Calculated properties

## BaPt2Cu4 (I4/mmm)
DFT-HSE06 results
K0: 108 GPa

## ScZrSi4 (F-43m)
MACE-MPA-0 (machine-learned potential) results
K0: 108 GPa

## HfSeH2 (R3m)
BLYP results
K0: 95 GPa

## TiAuIn (F-43m)
DFT-PBEsol results
K0: 119 GPa

## Ti2ZrMo2 (R-3m)
MACE-MPA-0 (machine-learned potential) results
K0: 146 GPa

## Ag3VSe4 (P-43m)
DFT-PBEsol results
K0: 26 GPa

## Sn2HfSiO8 (Imm2)
PET-MAD-S 1.6 (machine-learned potential) results
K0: 223 GPa

## ScTiAg (P4/nmm)
PET-OMAD-S (machine-learned potential) results
K0: 88 GPa

## ZrTiAs2 (P-3m1)
DFT-PBEsol results
K0: 123 GPa

## NaLi3O2 (Pn-3m)
DFT (LDA) results
K0: 79 GPa

## LiCdAlTe3 (Cm)
DFT-PBEsol results
K0: 32 GPa

## Cd2Zn3Te5 (I-4m2)
MACE-MPA-0 (machine-learned potential) results
K0: 41 GPa

## AgIn4AlSe8 (P-42m)
SevenNet-l3i5 (machine-learned potential) results
K0: 24 GPa

## RbCdBiF6 (P312)
PET-MAD-S 1.6 (machine-learned potential) results
K0: 25 GPa

## Pt4Zn (I4/m)
HISS results
K0: 238 GPa

## MgPd2 (Fd-3m)
MACE-MPA-0 (machine-learned potential) results
K0: 108 GPa